Calculated properties

## wurtzite GaN (space group P63mc), B on Ga's site next to Mn on Ga's site, charge +1, spin 3/2, about C1 symmetry, nucleus: Ga with 4 N at 1.93 to 2.00 Å, 3.25 Å from the atom with the most spin
HSE06 results
remark: the isotropic part lacks core polarization
⁶⁹Ga isotropic hyperfine coupling: 25.6 MHz
Ga-69 dipolar hyperfine constant A$_{dip}$ (A∥ = A$_{iso}$ + 2A_dip): 1.46 MHz